Ba$_2$CN$_2$Br$_2$ (space group C2/m) | DD-RSH-CAM+SOC | calculated minimum direct band gap: 6.596 eV